Relaxed structures from a DFT study of N on O's site near the interface of SiO2 on the polar faces of GaN

They can include metastable forms and reference structures, such as a clean host or a free molecule. Learned potentials proposed many of the starting structures, and made any amorphous part.

A periodic cell (Ga79H6N76O72Si33, charge +3), relaxed in HSE06:
266
Lattice="11.4786 0 0 -0.4415 11.4701 0 0.483 -0.349 25.1699" pbc="T T T"
N 8.563 7.222 0.498
N 2.185 8.591 0.626
N 4.627 11.125 0.607
N 9.41 4.178 0.685
N 6.271 4.956 0.692
N 0.133 6.501 0.699
N 5.501 7.999 0.657
N 1.949 0.475 0.781
N 7.238 1.955 0.847
N 1.048 3.486 0.816
N 3.198 5.82 0.781
N 10.777 9.569 0.821
N 7.768 10.34 0.847
N 10.355 1.176 0.87
N 4.163 2.745 0.954
Ga 8.078 5.449 1.287
Ga 10.311 7.754 1.334
Ga 6.838 0.159 1.389
Ga 3.757 0.908 1.391
Ga 9.029 2.427 1.439
Ga 2.795 3.98 1.441
Ga 11.136 4.734 1.36
Ga 5.028 6.233 1.424
Ga 7.32 8.529 1.362
Ga 4.473 9.433 1.415
Ga 1.028 10.183 1.36
Ga 0.596 1.715 1.478
Ga 5.93 3.226 1.491
Ga 9.498 10.897 1.509
Ga 1.779 6.865 1.613
N 8.094 5.503 3.244
N 6.791 0.127 3.327
N 3.716 0.894 3.331
N 11.18 4.732 3.307
N 5.013 6.258 3.33
N 10.293 7.779 3.28
N 7.228 8.532 3.284
N 4.154 9.309 3.27
N 1.074 10.074 3.274
N 0.624 1.679 3.387
N 8.992 2.435 3.369
N 5.913 3.207 3.394
N 2.801 3.987 3.356
N 9.461 10.844 3.412
N 1.902 7.015 3.45
Ga 1.947 0.395 4.002
Ga 10.33 1.173 4.042
Ga 7.231 1.915 4.019
Ga 4.13 2.693 4.016
Ga 1.03 3.473 4.015
Ga 9.409 4.232 3.981
Ga 6.36 4.993 4.01
Ga 3.271 5.736 4.05
Ga 0.096 6.496 4.038
Ga 8.542 7.259 3.985
Ga 5.479 8.023 4.007
Ga 2.379 8.829 4.001
Ga 10.779 9.549 3.994
Ga 7.678 10.323 3.999
Ga 4.593 11.117 4.016
N 1.923 0.382 5.925
N 7.203 1.918 5.935
N 4.109 2.695 5.944
N 1.024 3.461 5.928
N 9.4 4.243 5.911
N 6.338 5.002 5.931
N 3.267 5.753 5.95
N 0.139 6.512 5.949
N 8.534 7.274 5.917
N 5.459 8.043 5.928
N 2.384 8.832 5.921
N 10.783 9.555 5.917
N 7.666 10.322 5.928
N 4.578 11.091 5.936
N 10.319 1.164 5.965
Ga 6.792 0.133 6.596
Ga 3.678 0.898 6.585
Ga 0.622 1.673 6.601
Ga 8.968 2.45 6.56
Ga 5.889 3.216 6.584
Ga 2.773 3.981 6.601
Ga 11.17 4.712 6.588
Ga 8.085 5.502 6.629
Ga 5.024 6.262 6.632
Ga 1.935 7.034 6.557
Ga 10.291 7.796 6.596
Ga 7.224 8.549 6.615
Ga 4.146 9.312 6.619
Ga 1.045 10.087 6.624
Ga 9.446 10.823 6.575
N 6.789 0.136 8.527
N 3.663 0.899 8.511
N 0.63 1.666 8.536
N 8.945 2.451 8.471
N 5.867 3.228 8.51
N 2.734 4.004 8.517
N 11.162 4.705 8.507
N 1.95 7.042 8.463
N 10.284 7.796 8.52
N 9.459 10.809 8.503
N 8.056 5.502 8.571
N 5.016 6.269 8.564
N 7.222 8.553 8.553
N 4.153 9.311 8.56
N 1.04 10.09 8.573
Ga 10.291 1.171 9.043
Ga 0.179 6.515 9.045
Ga 7.188 1.945 9.149
Ga 4.072 2.724 9.083
Ga 4.568 11.131 9.146
Ga 0.995 3.452 9.236
Ga 9.392 4.214 9.17
Ga 3.237 5.767 9.213
Ga 8.534 7.276 9.233
Ga 5.484 8.024 9.245
Ga 2.361 8.792 9.178
Ga 10.767 9.541 9.244
Ga 7.7 10.34 9.191
Ga 1.93 0.396 9.263
Ga 6.287 4.981 9.28
N 10.251 1.184 10.909
N 3.999 2.759 10.95
N 0.237 6.519 10.902
N 7.14 1.956 11.08
N 9.369 4.205 11.097
N 3.244 5.765 11.121
N 2.4 8.799 11.11
N 7.759 10.368 11.122
N 4.547 11.154 11.103
N 0.908 3.427 11.24
N 8.526 7.264 11.187
N 5.499 8.053 11.242
N 1.944 0.406 11.3
N 6.226 4.959 11.277
N 10.799 9.485 11.253
Ga 4.151 9.35 11.507
Ga 6.814 0.161 11.701
Ga 3.768 1.05 11.75
Ga 0.444 1.567 11.739
Ga 8.934 2.411 11.683
Ga 5.733 3.119 11.728
Ga 11.115 4.847 11.65
Ga 10.36 7.593 11.709
Ga 9.551 10.908 11.7
Ga 2.733 3.997 11.806
Ga 8.03 5.451 11.8
Ga 1.913 6.999 11.814
Ga 7.289 8.614 11.889
Ga 1.103 10.027 11.919
Ga 4.918 6.275 12.002
O 10.613 6.065 13.086
O 10.951 0.331 13.199
O 4.903 2.042 13.179
H 2.767 3.929 13.33
H 1.7 6.913 13.324
O 8.913 1.964 13.432
O 6.173 11.237 13.416
O 8.171 5.323 13.587
O 1.418 9.681 13.649
O 7.444 8.912 13.673
O 4.738 6.461 13.816
Si 9.8 0.914 14.264
Si 9.591 5.582 14.276
Si 7.068 10.319 14.382
O 8.469 11.108 14.738
Si 4.946 2.409 14.784
O 6.014 3.638 14.895
Si 2.325 9.477 14.944
O 3.528 10.582 14.864
O 10.132 4.234 14.951
O 3.039 8.037 15.07
Si 3.872 6.655 15.168
O 3.475 2.842 15.281
O 2.8 5.425 15.309
O 9.592 6.796 15.344
O 10.539 1.663 15.485
O 5.434 1.161 15.663
O 0.954 3.458 15.668
O 6.072 10.184 15.666
Si 10.866 3.188 15.932
Si 2.472 3.957 15.889
Si 4.719 11.047 15.866
O 7.312 5.817 16.075
Si 6.733 4.288 16.196
O 1.433 9.719 16.259
Si 8.455 6.921 16.469
O 4.721 6.718 16.593
O 7.873 3.276 16.717
O 8.09 8.492 16.661
O 10.329 9.955 16.75
O 5.593 4.386 17.348
Si 0.309 9.607 17.372
Si 8.888 9.67 17.437
O 4.186 10.836 17.378
O 10.326 3.35 17.471
O 2.644 4.009 17.475
O 7.938 10.956 17.66
Si 5.197 5.861 17.903
O 9.021 6.478 17.921
Si 8.802 3.184 18.045
O 0.255 8.094 17.996
O 0.699 10.698 18.529
O 8.575 1.794 18.824
Si 2.621 4.819 18.842
O 6.511 6.352 18.784
Si 4.785 -0.041 18.854
Si 7.898 0.341 18.956
O 3.967 5.722 18.952
O 1.309 5.768 18.981
O 9.313 9.242 18.959
O 6.305 0.418 19.102
O 3.846 1.262 19.087
O 8.329 4.321 19.114
Si 8.062 5.918 19.093
Si 0.838 7.281 19.257
O 2.189 8.095 19.65
O 2.602 3.64 19.938
O 3.913 10.206 19.869
Si 1.024 -0.225 20.04
Si 2.963 2.093 20.16
O 1.565 1.271 20.288
Si 9.288 10.11 20.32
O 7.984 11.051 20.307
O 8.58 6.542 20.508
O 11.211 7.23 20.487
Si 2.745 9.319 20.502
O 10.543 11.105 20.547
O 1.503 10.26 20.971
Si 9.768 7.385 21.195
O 9.345 8.93 21.429
O 3.856 2.181 21.511
O 3.152 8.625 21.947
O 5.556 0.426 22.529
Si 4.749 1.782 22.75
O 9.823 6.834 22.802
Si 2.151 8.755 23.166
O 0.867 7.824 23.326
O 5.593 3.054 23.386
O 2.319 5.389 23.477
O 5.439 8.885 23.461
O 1.122 1.026 23.639
O 9.828 2.183 23.628
O 8.525 4.431 23.569
O 11.179 4.525 23.563
O 7.163 6.463 23.625
O 4.851 6.321 23.651
O 7.783 -0.33 23.813
O 8.156 8.58 23.835
O 2.112 10.234 23.758
O 9.922 10.547 23.83
Ga 5.585 10.694 23.757
O 3.671 1.286 23.92
Ga 6.77 4.333 23.932
Ga 0.619 6.031 23.851
Si 8.694 7.05 23.926
Si 9.889 3.718 24.041
Si 5.932 7.511 24.047
Ga 10.871 0.805 24.066
Si 2.416 0.324 24.195
Si 3.452 6.018 24.334
Si 8.453 10.112 24.253
N 2.899 7.865 24.63
H 7.759 1.56 24.996
H 1.529 3.098 24.964
H 11.176 9.313 24.976
H 4.675 2.434 25.11

A periodic cell (Ga158H12N151O145Si66, charge +3), relaxed in HSE06:
532
Lattice="11.0371 11.4701 0 -11.9201 11.4701 0 0.483 -0.349 25.1699" pbc="T T T"
N -9.145 8.892 0.424
N -3.023 7.222 0.48
N -3.369 18.695 0.518
N 2.137 8.554 0.624
N 4.589 11.06 0.619
N -6.866 11.186 0.605
N -2.125 4.179 0.68
N 0.066 6.495 0.709
N 5.479 7.954 0.697
N -6.054 8.054 0.661
N -2.502 15.668 0.695
N -5.662 16.423 0.727
N 5.806 16.356 0.709
N 2.809 17.225 0.682
N -0.272 17.968 0.709
N 1 3.496 0.848
N 3.152 5.808 0.831
N -0.757 9.556 0.822
N -3.741 10.37 0.848
N 1.473 11.904 0.793
N -10.01 11.982 0.846
N 0.601 14.941 0.819
N -1.176 21.06 0.824
N -1.169 1.191 0.891
N 7.735 10.34 0.853
N -1.575 12.661 0.891
N -4.694 13.436 0.878
N 6.748 13.395 0.869
N -7.787 14.245 0.97
N 3.682 14.173 0.952
Ga -3.482 5.447 1.25
Ga -7.382 9.397 1.204
Ga -6.463 6.232 1.341
Ga -1.277 7.746 1.299
Ga -4.284 8.567 1.32
Ga -10.413 10.127 1.315
Ga -3.844 16.921 1.292
Ga 1.486 18.563 1.254
Ga -1.572 19.229 1.287
Ga -2.509 2.429 1.431
Ga -0.41 4.724 1.361
Ga 7.316 8.525 1.369
Ga 4.449 9.389 1.441
Ga 0.973 10.153 1.354
Ga -5.14 11.615 1.396
Ga 6.356 11.608 1.389
Ga 3.285 12.349 1.376
Ga -8.186 12.394 1.374
Ga -2.902 13.916 1.439
Ga 2.353 15.486 1.412
Ga -0.749 16.23 1.357
Ga 0.554 1.714 1.504
Ga 2.747 3.97 1.469
Ga 4.997 6.201 1.459
Ga -2.021 10.908 1.505
Ga 9.481 10.896 1.499
Ga 0.149 13.187 1.478
Ga -6.01 14.688 1.508
Ga 5.44 14.674 1.513
Ga 1.711 6.846 1.626
N -3.417 5.505 3.237
N -7.373 9.344 3.201
N 1.479 18.535 3.233
N -0.34 4.732 3.315
N -6.479 6.272 3.283
N -1.229 7.778 3.266
N 7.205 8.529 3.295
N -4.281 8.551 3.266
N 4.127 9.29 3.295
N -10.441 10.093 3.271
N 1.043 10.058 3.275
N -5.151 11.612 3.341
N 6.315 11.585 3.336
N 3.247 12.35 3.331
N -8.23 12.385 3.333
N 2.342 15.458 3.343
N -0.75 16.204 3.306
N -3.845 16.976 3.253
N -1.643 19.257 3.251
N 0.581 1.69 3.415
N 2.766 3.986 3.383
N 4.984 6.249 3.361
N 9.425 10.849 3.412
N -2.042 10.852 3.415
N 0.167 13.147 3.392
N -2.945 13.917 3.378
N 8.509 13.907 3.374
N -6.032 14.682 3.414
N 5.433 14.666 3.42
N 1.861 7.008 3.463
Ga -6.062 8.065 3.915
Ga -9.113 8.835 3.926
Ga 2.792 17.255 3.936
Ga -0.288 18.001 3.911
Ga -1.188 1.176 4.033
Ga 0.99 3.477 4.019
Ga -2.12 4.239 3.968
Ga -5.164 5.009 3.972
Ga 0.043 6.5 4.028
Ga -2.993 7.267 3.951
Ga 5.463 8.015 4.015
Ga 2.345 8.819 3.999
Ga -0.74 9.542 3.976
Ga -3.835 10.325 3.977
Ga 7.654 10.323 3.992
Ga -6.921 11.095 3.963
Ga 4.562 11.11 4.015
Ga -10 11.864 3.974
Ga 1.479 11.856 3.987
Ga -1.611 12.649 4.028
Ga -4.709 13.385 4.013
Ga 6.752 13.381 4.013
Ga -7.816 14.158 4.018
Ga 3.65 14.165 4
Ga 0.58 14.952 3.989
Ga -2.514 15.715 3.969
Ga -5.574 16.46 4.015
Ga -3.373 18.732 3.965
Ga -1.154 21.027 3.958
Ga 3.235 5.733 4.057
N 0.998 3.469 5.938
N -2.109 4.245 5.909
N -5.171 5.005 5.912
N 0.108 6.515 5.948
N -2.975 7.279 5.901
N 5.44 8.042 5.94
N -6.049 8.056 5.88
N -9.12 8.836 5.88
N 2.359 8.83 5.925
N -0.722 9.555 5.91
N -3.835 10.327 5.92
N 7.642 10.322 5.93
N -6.924 11.098 5.915
N 4.553 11.088 5.942
N 1.459 11.847 5.92
N -10.019 11.861 5.916
N -4.736 13.395 5.938
N 6.734 13.384 5.937
N 3.64 14.162 5.939
N 0.565 14.932 5.912
N -2.536 15.72 5.907
N -5.601 16.475 5.941
N 2.796 17.237 5.876
N -0.301 17.995 5.87
N -3.4 18.748 5.907
N -1.162 21.033 5.898
N 3.242 5.756 5.961
N -1.622 12.637 5.962
N 9.848 12.637 5.967
N -7.832 14.173 5.954
Ga 1.904 7.034 6.547
Ga -2.969 13.927 6.543
Ga 8.498 13.922 6.546
Ga -0.757 16.205 6.534
Ga 1.478 18.514 6.503
Ga -1.629 19.264 6.546
Ga 0.598 1.672 6.58
Ga 2.75 3.98 6.597
Ga -0.341 4.715 6.575
Ga -3.428 5.51 6.6
Ga -6.49 6.277 6.567
Ga 5.002 6.261 6.628
Ga -1.225 7.799 6.578
Ga 7.212 8.548 6.602
Ga -4.294 8.553 6.575
Ga -7.359 9.316 6.57
Ga 4.123 9.311 6.613
Ga -10.451 10.086 6.58
Ga 1.016 10.086 6.609
Ga -2.06 10.826 6.555
Ga 9.427 10.822 6.556
Ga -5.157 11.605 6.569
Ga 6.327 11.603 6.587
Ga -8.261 12.366 6.562
Ga 3.212 12.37 6.571
Ga 0.16 13.15 6.576
Ga -6.051 14.686 6.577
Ga 5.42 14.692 6.555
Ga 2.315 15.472 6.552
Ga -3.848 16.978 6.612
N 1.49 18.517 8.424
N 0.609 1.668 8.525
N 2.716 4.005 8.52
N -0.34 4.709 8.5
N 1.929 7.044 8.458
N -1.219 7.8 8.511
N -4.281 8.558 8.53
N 7.206 8.555 8.547
N -7.347 9.316 8.535
N -2.041 10.812 8.493
N 9.44 10.81 8.493
N -5.151 11.61 8.515
N 6.327 11.607 8.527
N -8.274 12.373 8.502
N 3.202 12.37 8.506
N 0.17 13.139 8.521
N -2.992 13.926 8.461
N 8.481 13.924 8.464
N -6.071 14.701 8.51
N 5.404 14.7 8.492
N 2.277 15.483 8.484
N -0.774 16.185 8.47
N 4.55 17.744 8.523
N -1.649 19.268 8.489
N 0.58 21.564 8.546
N -3.446 5.508 8.554
N 4.997 6.27 8.566
N 4.133 9.313 8.563
N 1.018 10.091 8.565
N -3.882 16.977 8.562
Ga 0.155 6.518 9.025
Ga -1.648 12.644 9.02
Ga 9.829 12.643 9.021
Ga -0.276 17.99 9.006
Ga -2.112 4.22 9.147
Ga -6.929 11.132 9.121
Ga 4.548 11.135 9.137
Ga -4.749 13.416 9.134
Ga 6.723 13.421 9.132
Ga -7.865 14.194 9.076
Ga 3.608 14.203 9.056
Ga -2.539 15.689 9.14
Ga 1.898 20.266 9.139
Ga 0.974 3.453 9.217
Ga 3.217 5.768 9.204
Ga -2.973 7.283 9.211
Ga -6.018 8.026 9.206
Ga 5.47 8.026 9.232
Ga 2.337 8.794 9.165
Ga -0.735 9.545 9.226
Ga -3.803 10.341 9.169
Ga 7.683 10.342 9.175
Ga -10.009 11.866 9.235
Ga 1.468 11.869 9.242
Ga 0.538 14.932 9.192
Ga 5.82 16.458 9.241
Ga 2.776 17.244 9.173
Ga -3.396 18.75 9.209
Ga -1.165 21.013 9.213
Ga -5.647 16.451 9.268
N 0.222 6.523 10.884
N -1.686 12.655 10.891
N 9.792 12.657 10.891
N 3.54 14.233 10.931
N -0.221 17.991 10.869
N -7.932 14.23 10.951
N -2.127 4.21 11.077
N 3.229 5.767 11.117
N 2.381 8.801 11.101
N -3.738 10.37 11.11
N 7.746 10.372 11.11
N -6.946 11.151 11.092
N 4.533 11.157 11.105
N -4.793 13.426 11.073
N 6.681 13.432 11.071
N -2.563 15.677 11.073
N 2.784 17.238 11.091
N 1.935 20.272 11.08
N 0.893 3.429 11.226
N -2.974 7.271 11.176
N -5.997 8.052 11.218
N 5.486 8.057 11.234
N -0.696 9.488 11.243
N 0.453 14.902 11.207
N 5.769 16.431 11.247
N -3.406 18.739 11.174
N -1.128 20.958 11.242
N -9.99 11.879 11.279
N 1.487 11.879 11.287
N -5.704 16.429 11.271
Ga -7.349 9.344 11.47
Ga 4.133 9.349 11.489
Ga -0.38 4.847 11.623
Ga -0.817 16.318 11.615
Ga 0.432 1.569 11.716
Ga -1.136 7.597 11.682
Ga -1.945 10.911 11.683
Ga 9.542 10.911 11.676
Ga -5.124 11.631 11.693
Ga 6.36 11.635 11.687
Ga -8.169 12.516 11.733
Ga 3.306 12.527 11.734
Ga -0.01 13.046 11.704
Ga -2.999 13.885 11.664
Ga 8.478 13.887 11.662
Ga -6.198 14.587 11.727
Ga 5.272 14.596 11.709
Ga -1.57 19.067 11.678
Ga 2.717 3.997 11.796
Ga -3.467 5.454 11.775
Ga 1.895 7.001 11.8
Ga 2.274 15.473 11.782
Ga -3.898 16.922 11.781
Ga 1.454 18.473 11.778
Ga -4.213 8.621 11.882
Ga 7.278 8.62 11.877
Ga 1.086 10.032 11.907
Ga 0.657 21.504 11.91
Ga 4.909 6.276 11.982
Ga 4.464 17.741 11.963
O -0.872 6.062 13.062
O -1.304 17.527 13.062
O -0.983 11.798 13.183
O 10.523 11.815 13.175
O -7.021 13.509 13.191
O 4.421 13.54 13.18
H 2.738 3.93 13.322
H 1.682 6.922 13.312
H 2.288 15.406 13.311
H 1.233 18.408 13.29
O -5.31 11.283 13.422
O 6.205 11.294 13.419
O -2.996 13.457 13.421
O 8.493 13.458 13.418
O -3.311 5.319 13.563
O 1.419 9.701 13.641
O -10 9.763 13.649
O -3.742 16.788 13.569
O -4.083 8.941 13.67
O 7.432 8.939 13.66
O 4.752 6.46 13.799
O 4.316 17.857 13.785
Si 9.38 12.404 14.242
Si -1.894 5.594 14.251
Si -2.12 12.396 14.251
Si -2.322 17.048 14.254
Si -4.432 10.353 14.388
Si 7.086 10.352 14.373
O -3.018 11.129 14.735
O 8.503 11.12 14.72
O 3.54 10.589 14.841
Si -6.97 13.875 14.797
Si 4.494 13.91 14.784
Si -9.111 9.491 14.946
Si 2.333 9.486 14.929
O -5.897 15.105 14.896
O 5.595 15.113 14.869
O -1.78 15.709 14.947
O 2.685 19.537 14.943
O -1.35 4.261 14.956
O 3.058 8.049 15.036
O -7.95 10.632 14.98
Si 3.456 18.131 15.126
Si 3.892 6.67 15.15
O 2.818 5.445 15.306
O -1.888 6.834 15.289
O -8.443 14.328 15.275
O 3.051 14.381 15.331
O 2.347 16.941 15.319
O -2.315 18.267 15.317
O -0.915 1.684 15.46
O -1.365 13.143 15.466
O 0.96 3.493 15.658
O -5.401 10.225 15.694
O 6.095 10.225 15.661
O -6.494 12.658 15.73
O 4.97 12.651 15.656
O 0.522 14.948 15.688
Si -0.604 3.209 15.921
Si 2.482 3.976 15.883
Si 4.723 11.063 15.851
Si -1.046 14.665 15.931
Si 2.027 15.482 15.933
O -4.141 5.837 16.038
Si -6.751 11.074 15.977
O -4.585 17.286 16.059
Si -5.176 15.761 16.193
Si 6.313 15.779 16.162
O 1.447 9.705 16.251
O 1.05 21.062 16.285
Si -2.999 6.944 16.444
O -6.73 6.753 16.546
Si -3.44 18.387 16.456
O 4.756 6.748 16.564
O -3.356 8.513 16.667
O 8.129 8.491 16.656
O -4.044 14.747 16.723
O 7.446 14.765 16.694
O -1.122 9.983 16.761
O -1.475 21.286 16.821
O -6.319 15.882 17.338
O 5.163 15.889 17.303
Si 0.338 9.628 17.386
O 4.182 10.818 17.351
O -1.143 3.355 17.459
O 2.657 4.025 17.467
Si 8.973 9.621 17.463
Si -2.562 9.692 17.455
O -7.237 10.83 17.503
O -1.592 14.819 17.467
O 2.15 15.573 17.521
Si -0.004 21.03 17.471
O 8.083 10.957 17.643
O -3.525 10.968 17.691
Si 5.223 5.896 17.883
O -2.405 6.467 17.871
Si 4.797 17.374 17.857
O -2.866 17.94 17.902
Si -2.671 3.198 18.029
O 0.274 8.124 18.029
Si -3.114 14.661 18.053
O 0.064 19.595 18.24
O -10.673 10.749 18.523
O 0.758 10.742 18.509
O -4.914 6.402 18.697
Si 2.648 4.849 18.828
O 6.542 6.381 18.756
Si 4.399 11.35 18.846
O -3.34 13.278 18.839
O 8.127 13.276 18.796
O 3.981 5.777 18.915
Si 7.528 11.789 18.927
Si 2.277 16.312 18.929
O 3.602 17.247 18.933
O 1.321 5.775 18.962
O 9.324 9.182 18.993
O -2.122 9.264 18.965
Si -7.1 11.378 19.014
Si -3.988 11.813 19.006
O 5.933 11.783 19.033
O -3.138 4.343 19.088
Si -3.382 5.946 19.052
O 3.502 12.667 19.127
O -3.583 15.81 19.11
Si -3.827 17.411 19.09
O -5.575 11.866 19.201
O -8.035 12.693 19.222
O 1.004 17.266 19.233
Si 0.831 7.277 19.287
Si 0.546 18.78 19.55
O 2.179 8.076 19.701
O 3.973 10.095 19.816
O 2.689 3.684 19.93
Si -10.834 11.303 20.035
Si 0.664 11.292 20.027
O 2.402 15.093 19.97
O -7.5 10.174 20.054
O 1.506 1.383 20.21
Si 2.675 13.533 20.223
Si -8.966 13.592 20.201
O 1.819 19.558 20.177
Si -2.108 10.127 20.335
Si 9.335 10.096 20.331
O -3.409 11.072 20.339
O 8.048 11.062 20.291
O 1.222 12.783 20.288
O -2.908 6.6 20.449
O -0.28 7.174 20.499
Si 2.782 9.301 20.525
O -0.855 11.136 20.524
O 10.598 11.082 20.494
O -3.326 18.04 20.499
O -0.695 18.678 20.616
Si -8.664 9.417 20.904
O 1.585 10.308 20.947
O -9.888 10.464 21.04
Si -1.723 7.372 21.221
Si -2.154 18.858 21.257
O -2.033 8.947 21.428
O -2.559 20.416 21.461
O 3.579 13.556 21.566
O -8.187 13.683 21.612
O 3.129 8.609 21.981
O -8.243 8.978 22.422
O 4.842 11.395 22.373
O -6.292 12.025 22.516
Si 4.427 12.9 22.75
O -1.799 6.778 22.782
Si -7.227 13.274 22.8
O -2.139 18.308 22.83
Si 2.096 8.693 23.18
O 0.824 7.742 23.282
O -5.799 9.084 23.443
O -6.44 14.579 23.446
O -0.425 4.541 23.531
O 2.271 5.326 23.53
O 5.386 8.743 23.478
O 5.641 13.688 23.477
O 4.499 15.96 23.468
O 1.93 16.561 23.52
O 0.706 19.172 23.528
O -1.736 2.198 23.622
O -3.119 4.423 23.605
O -4.507 6.629 23.605
O -2.045 13.691 23.617
O -3.435 15.852 23.578
O -0.78 16.075 23.557
O 1.093 1.198 23.744
O 4.842 6.191 23.713
O 0.714 12.527 23.655
O -4.758 17.91 23.661
O 8.149 8.588 23.85
O -3.175 8.662 23.81
O 1.95 10.155 23.788
Ga 5.53 10.537 23.768
O 9.858 10.618 23.821
Ga -5.841 10.844 23.79
O 7.248 11.093 23.805
O -4.064 11.278 23.837
O 3.866 18.427 23.771
Si 1.886 20.216 23.764
Ga 0.56 5.983 23.871
Si -2.95 7.077 23.896
O -9.767 10.258 23.872
O -1.52 10.604 23.852
O -8.254 12.644 23.946
O 3.29 12.565 23.933
Ga 6.162 15.455 23.913
Ga 0.38 17.411 23.91
Si -1.72 3.74 24.029
Si -2.025 15.223 24.045
Ga -5.178 15.783 23.973
Si -3.24 18.534 23.961
Ga -0.644 0.864 24.087
Si 5.898 7.408 24.102
Si -5.73 7.643 24.055
Ga -1.023 12.32 24.086
Si 3.376 16.893 24.052
Si 1.955 11.732 24.206
Si 8.412 10.128 24.255
Si -3.007 10.177 24.255
Si -9.599 11.807 24.262
Si 3.414 5.957 24.372
N 2.865 7.817 24.634
H 1.483 3.068 24.999
H -0.366 9.331 24.979
H -4.17 13.018 25.027
H 7.193 13.022 25.014
H 1.093 14.565 24.967
H -0.739 20.81 24.978
H 4.222 13.83 25.106
H -7.261 13.96 25.128
